Task: estimate the r2SCAN on HSE06 geometries result for the In_Hf-Hᵢ complex in monoclinic hafnium dioxide (space group No. 14) (charge +1, spin 1/2, about C1 symmetry, nucleus: O with 2 Hf at 2.07 to 2.11 Å and 1 O at 2.32 Å, with the most spin).
Answer: e²qQ/h for ¹⁷O -10.2 MHz and atomic spin population (Voronoi partitioning) 0.566 electrons

Task: estimate the r2SCAN on HSE06 geometries result for Tc on Al's site in alpha-Al2O3 (space group R-3c) (charge +2, spin 1, about C1 symmetry, nucleus: O with 1 Tc at 1.85 Å and 3 Al at 1.90 to 2.12 Å, 1.85 Å from the atom with the most spin).
Answer: e²qQ/h for ¹⁷O -2.51 MHz and atomic spin population (Voronoi partitioning) 0.061 electrons